First-principles data

1. CuAl2Se3I (010) surface (Cm), film thickness 9.7 Å: rev-vdW-DF2 (remark: doubtful: it includes the strain energy of another functional's geometry) surface energy 0.57 J/m²